DFT-r2SCAN run on argutite (GeO2), B interstitial (B_i), charge state +3 finished: on-site IFC of B (softest axis) = 24.4 eV/Å², middle eigenvalue of the on-site force-constant matrix of B = 32.7 eV/Å², B self-force constant along the stiffest principal axis = 32.7 eV/Å²
DFT-r2SCAN run on ZnInGaO4 (R3m), B interstitial (B_i), ordered structure, +3 charge state finished: on-site IFC of B (softest axis) = 14.6 eV/Å², middle eigenvalue of the on-site force-constant matrix of B = 43.3 eV/Å², B self-force constant along the stiffest principal axis = 47.7 eV/Å²